First-principles data

EAM (force field) gives NiCuAl3 [P3m1, trigonal] a bulk modulus of 88 GPa.
PBEsol gives Nb3Ir [Pm-3n, cubic] a bulk modulus of 239 GPa.
EAM (force field) gives Au4Ag [R-3m, rhombohedral] a bulk modulus of 150 GPa.
PBEsol predicts that Pd2AgSn2 [P3m1, trigonal] has a bulk modulus of 118 GPa.